First-principles data

hexagonal NdCuAl (P6̄2m, #189) | DFT-r2SCAN | average Bader volume of Nd 20.8 Å³ | average Bader volume of Cu 22.3 Å³ | average Bader volume of Al 18.2 Å³
Cs2H2Po (C2/c) | r²SCAN+rVV10 | average Bader volume of Cs 44.0 Å³ | average Bader volume of H 11.7 Å³ | average Bader volume of Po 70.0 Å³
monoclinic AgMn₅I₁₂ (C2/m, #12) | r²SCAN+U+rVV10 | average Bader volume of Ag 19.4 Å³ | average Bader volume of Mn 13.4 Å³ | average Bader volume of I 43.4 Å³
orthorhombic Zr₂ZnGa₂ (Fdd2, #43) | DFT-r2SCAN | average Bader volume of Zr 16.2 Å³ | average Bader volume of Zn 17.2 Å³ | average Bader volume of Ga 19.8 Å³
tetragonal K₃OBr (P4/mbm, #127) | r²SCAN+rVV10 | average Bader volume of K 22.3 Å³ | average Bader volume of O 21.0 Å³ | average Bader volume of Br 48.6 Å³
orthorhombic NiGa₃ (Cmcm, #63) | DFT-r2SCAN | average Bader volume of Ni 13.8 Å³ | average Bader volume of Ga 15.0 Å³
tetragonal LaCu₂GaAl (I4̄m2, #119) | DFT-r2SCAN | average Bader volume of La 21.9 Å³ | average Bader volume of Cu 19.8 Å³ | average Bader volume of Ga 18.5 Å³ | average Bader volume of Al 12.2 Å³
RbLiMnSe2 (I-4m2) | r²SCAN+rVV10 | average Bader volume of Rb 28.1 Å³ | average Bader volume of Li 3.5 Å³ | average Bader volume of Mn 15.1 Å³ | average Bader volume of Se 38.4 Å³
SrY2Ir9 (R-3m) | DFT-r2SCAN | average Bader volume of Sr 15.6 Å³ | average Bader volume of Y 14.2 Å³ | average Bader volume of Ir 18.9 Å³
Rb2MgSnTe4 (I-42m) | r²SCAN+rVV10 | average Bader volume of Rb 27.4 Å³ | average Bader volume of Mg 7.8 Å³ | average Bader volume of Sn 24.6 Å³ | average Bader volume of Te 49.7 Å³
orthorhombic Sc₂S₃ (Fddd, #70) | DFT-r2SCAN | average Bader volume of Sc 10.0 Å³ | average Bader volume of S 28.9 Å³
Cs2IrH4F10 (P21/c) | DFT-r2SCAN | average Bader volume of Cs 34.8 Å³ | average Bader volume of Ir 12.2 Å³ | average Bader volume of H 1.0 Å³ | average Bader volume of F 16.5 Å³